Simulation summary

We ran HSE06 on Sr4AsNTe in Cmcm, #63 and found that its calculated direct band gap is 1.33 eV, its calculated SOC-corrected band gap is 1.13 eV and its calculated smallest same-k valence-to-conduction gap with SOC is 1.32 eV.

When Fe3Li5O2F10 in P1, #1 is calculated with r2SCAN+U, the electron density-of-states effective mass is 31 m0, the NC (300 K) is 4.3e+21 cm⁻³, the ΔE to next CB (same spin) is 0.01 eV, the opposite-spin CB edge relative to the overall CB minimum is 0.56 eV, the hole effective mass mp* is 3.6 m0 and the density-of-states mass md* for holes is 3.5 m0.

When LaSbAs2 in Cm, #8 is calculated with r2SCAN+rVV10, the bulk modulus is 62 GPa.

We ran r2SCAN on Y4GaTeS2 in P2/m and found that its Bader volume averaged over Y sites is 16.4 Å^3, its Bader volume averaged over Ga sites is 34.1 Å^3, its Bader volume averaged over Te sites is 37.7 Å^3 and its Bader volume averaged over S sites is 29.0 Å^3.

We ran r2SCAN on Ga4Mg2Sr in Immm, #71 and found that its ε2^inter(3 eV) is 17 and its ε2^inter(5 eV) is 5.4.

We ran r2SCAN on IrTa2Ti2 in I4/mmm, #139 and found that its bulk modulus is 193 GPa.

When Co9MgSc2 in R-3m, #166 is calculated with r2SCAN, the electric field gradient (EFG) Vzz at scandium nuclei is 1.11 ×10²¹ V/m², the Sc-site field-gradient asymmetry parameter is 0.00, the magnitude of the Sc quadrupole coupling constant is 5.89 MHz, the max. NQR freq. (Sc) is 1.26 MHz, the electric field gradient (EFG) Vzz at magnesium nuclei is 1.18 ×10²¹ V/m² and the Mg-site field-gradient asymmetry parameter is 0.00.

We ran r2SCAN on UNi2Al3 in P6/mmm and found that its ε2^inter(0.5 eV) is 41, its ε2^inter(0.75 eV) is 47, its ε2^inter(1 eV) is 46, its ε2^inter(1.25 eV) is 33, its ε2^inter(1.5 eV) is 24 and its ε2^inter(2 eV) is 21.